Simulation summary

Compound & Symmetry & System & Theory & Local magnetic moment on Ru [Bohr magnetons] \\
\hline
cubic Cu & Fm$\bar{3}$m & foreign Ru atom on the (111) crystal face, stepped (557) surface, no reconstruction, close-packed A steps, one topmost-layer Cu in the middle of the 12.4 Å wide terrace replaced by Ru every 7.6 Å along the step direction & RPBE on rescaled PBEsol geometries & 0.0 \\